[SCAN] cobalt palladium selenide (Co₂PdSe₄) (space group #12) (remark: doubtful: it includes the strain energy of another functional's geometry): enthalpy of mixing ΔH_mix from the C2/m end members Pd₃Se₄ and Co₃Se₄ = 6.662 meV/atom